Computed values

rev-vdW-DF2 predicts that solid Ho(bipy)(hfac)3 (molecular solid with P21/c symmetry, 8-formula-unit primitive cell, idealized ordered version of a disordered crystal) (remark: this method missed its lab check on differences between like compounds; this functional's sublimation energies depend on the pseudopotentials) has a magnitude of the static lattice energy (vibrations neglected) of 163.7 kJ/mol, an enthalpy of sublimation at 298 K, estimated as the static sublimation energy minus 2RT of 158.7 kJ/mol, an E<sub>coh</sub> (relative to isolated molecules at the in-crystal geometry) of 178.9 kJ/mol and a molecular relaxation energy (gas-phase minimum minus isolated molecule at its crystal geometry) of -15.3 kJ/mol.
ωB97X-D3(BJ) gives the gas-phase ligand exchange AlH(C2H5)2 + AlH3 → AlH2(C2H5) + AlH2(C2H5) an Al–C bond distance (reacting bond, first reactant) of 1.96 angstrom, a Mayer bond order of the reacting Al-C bond in the first reactant of 1.03, a Hirshfeld stockholder charge of the first reactant's aluminum atom of 0.54 e, an internuclear distance of the reacting Al–H bond in the second reactant of 1.59 angstrom, a Mayer bond order of the reacting Al-H bond in the second reactant of 0.95 and a Hirshfeld atomic charge q(Al) in the second reactant of 0.49 e.